When the ligand transfer F* + HBr → Br* + HF, which hands Br to a top Zn atom (originally bonded to 4 F and 1 O) on fluorinated wurtzite ZnO(10-10) with 11.9 F/nm² (surface unit cell of 1.34 nm²) is calculated with r²SCAN+rVV10 (remark: the saddle covers only a later part of the step; the surface is metastable, as it has a lower form), the r(Br-Zn) at the TS, bond formed is 3.25 Å, the r(H-F) at the TS, bond formed is 0.98 Å, the hydrogen-bromine distance in the transition-state geometry, for the bond that breaks is 2.03 Å, the fluorine-zinc distance in the transition-state geometry, for the bond that breaks is 2.46 Å and the lower limit of the imaginary vibrational frequency at the transition state is 29 1/cm.